Computed values

We ran HSE06 on a pair made of a Cl atom occupying an O lattice site and a Ge atom occupying an Al lattice site in α-Al2O3 [R-3c] (global-minimum configuration found for each charge state) (remark: the supercell may bias an open shell's anisotropy; not checked against measurements) and found that its defect level E(-1/-2) − Ev, hydrostatic strain with ΔV/V₀ = -1.5% is 7.671 eV, its defect level E(-1/-2) − Ev, hydrostatic strain with ΔV/V₀ = +1.5% is 7.402 eV, its (-1/-2) charge transition level above the VBM at -2% biaxial strain in the (001) plane is 7.647 eV, its (-1/-2) charge transition level above the VBM at +2% biaxial strain in the (001) plane is 7.181 eV, its thermodynamic transition level (-1/-2) relative to the valence band maximum, uniaxial stress along [100] giving -1% strain, energetically preferred orientation is 7.544 eV and its thermodynamic transition level (-1/-2) relative to the valence band maximum, uniaxial stress along [100] giving +1% strain, energetically preferred orientation is 7.475 eV.
We ran HSE06 on a pair made of a Ti atom occupying a Si lattice site and a N interstitial in 4H-SiC (global-minimum configuration found for each charge state) (remark: not checked against measurements) and found that its defect level E(0/-1) − Ev, hydrostatic strain with ΔV/V₀ = -1.5% is 1.469 eV, its defect level E(0/-1) − Ev, hydrostatic strain with ΔV/V₀ = +1.5% is 1.387 eV, its (0/-1) charge transition level above the VBM at +2% biaxial strain in the (001) plane is 1.823 eV, its thermodynamic transition level (0/-1) relative to the valence band maximum, uniaxial stress along [100] giving -1% strain, energetically preferred orientation is 1.318 eV and its thermodynamic transition level (0/-1) relative to the valence band maximum, uniaxial stress along [100] giving +1% strain, energetically preferred orientation is 1.521 eV.
We ran HSE06 on a pair made of a F atom occupying an O lattice site and a P atom occupying a Si lattice site in sinoite (Si2N2O) (global-minimum configuration found for each charge state) (remark: the supercell may bias an open shell's anisotropy; not checked against measurements) and found that its defect level E(+1/0) − Ev, hydrostatic strain with ΔV/V₀ = -1.5% is 2.298 eV, its defect level E(+1/0) − Ev, hydrostatic strain with ΔV/V₀ = +1.5% is 2.164 eV, its (+1/0) charge transition level above the VBM at -2% biaxial strain in the (001) plane is 2.446 eV, its (+1/0) charge transition level above the VBM at +2% biaxial strain in the (001) plane is 2.123 eV, its (+1/0) charge transition level above the VBM at -1% strain under uniaxial stress along [100] is 2.248 eV and its (+1/0) charge transition level above the VBM at +1% strain under uniaxial stress along [100] is 2.197 eV.
When Ta on Ga's site in CuAu-I ordered InGaAs2 [P-4m2] (an ordered alloy, in its lowest form at each charge) is calculated with HSE06 (remark: not checked against measurements), the defect level E(+2/+1) − Ev, hydrostatic strain with ΔV/V₀ = -1.5% is 0.124 eV, the defect level E(+2/+1) − Ev, hydrostatic strain with ΔV/V₀ = +1.5% is 0.171 eV, the (+2/+1) charge transition level above the VBM at -2% biaxial strain in the (001) plane is 0.079 eV, the (+2/+1) charge transition level above the VBM at +2% biaxial strain in the (001) plane is 0.184 eV, the ε(+2/+1) above the VBM at -1% strain under uniaxial stress along [100] of the tetragonal cell is 0.093 eV and the ε(+2/+1) above the VBM at +1% strain under uniaxial stress along [100] of the tetragonal cell is 0.130 eV.
When a pair made of a Sn atom occupying a Si lattice site and a Cu interstitial in α-quartz SiO2 [P3221] (global-minimum configuration found for each charge state) is calculated with HSE06 (remark: the supercell may bias an open shell's anisotropy; not checked against measurements), the defect level E(+2/+1) − Ev, hydrostatic strain with ΔV/V₀ = -1.5% is 1.646 eV, the defect level E(+2/+1) − Ev, hydrostatic strain with ΔV/V₀ = +1.5% is 1.565 eV, the (+2/+1) charge transition level above the VBM at -2% biaxial strain in the (001) plane is 1.662 eV, the (+2/+1) charge transition level above the VBM at +2% biaxial strain in the (001) plane is 1.526 eV, the thermodynamic transition level (+2/+1) relative to the valence band maximum, uniaxial stress along [100] giving -1% strain, energetically preferred orientation is 1.624 eV and the thermodynamic transition level (+2/+1) relative to the valence band maximum, uniaxial stress along [100] giving +1% strain, energetically preferred orientation is 1.601 eV.
When a pair made of a La atom occupying a Zr lattice site and an O vacancy in monoclinic ZrO2 [P21/c] (global-minimum configuration found for each charge state) is calculated with HSE06 (remark: the supercell may bias an open shell's anisotropy; not checked against measurements), the defect level E(0/-1) − Ev, hydrostatic strain with ΔV/V₀ = -1.5% is 4.594 eV, the defect level E(0/-1) − Ev, hydrostatic strain with ΔV/V₀ = +1.5% is 4.541 eV, the (0/-1) charge transition level above the VBM at -2% biaxial strain in the (001) plane is 4.713 eV, the (0/-1) charge transition level above the VBM at +2% biaxial strain in the (001) plane is 4.468 eV, the (0/-1) charge transition level above the VBM at -1% strain under uniaxial stress along [100] is 4.598 eV and the (0/-1) charge transition level above the VBM at +1% strain under uniaxial stress along [100] is 4.524 eV.
We ran HSE06 on a pair made of a F atom occupying an O lattice site and a Ga atom occupying a Sn lattice site in rutile SnO2 (global-minimum configuration found for each charge state) (remark: the supercell may bias an open shell's anisotropy; not checked against measurements) and found that its defect level E(+1/0) − Ev, hydrostatic strain with ΔV/V₀ = -1.5% is 0.355 eV, its defect level E(+1/0) − Ev, hydrostatic strain with ΔV/V₀ = +1.5% is 0.407 eV, its (+1/0) charge transition level above the VBM at -2% biaxial strain in the (001) plane is 0.360 eV, its (+1/0) charge transition level above the VBM at +2% biaxial strain in the (001) plane is 0.408 eV, its (+1/0) charge transition level above the VBM at -1% strain under uniaxial stress along [100] is 0.382 eV and its (+1/0) charge transition level above the VBM at +1% strain under uniaxial stress along [100] is 0.386 eV.
We ran HSE06 on a Sc atom occupying a B lattice site in c-BAs (global-minimum configuration found for each charge state) (remark: not checked against measurements) and found that its defect level E(+1/0) − Ev, hydrostatic strain with ΔV/V₀ = -1.5% is 0.124 eV, its defect level E(+1/0) − Ev, hydrostatic strain with ΔV/V₀ = +1.5% is 0.169 eV, its thermodynamic transition level (+1/0) relative to the valence band maximum, uniaxial stress along [110] giving -1% strain, energetically preferred orientation is 0.043 eV and its thermodynamic transition level (+1/0) relative to the valence band maximum, uniaxial stress along [110] giving +1% strain, energetically preferred orientation is 0.082 eV.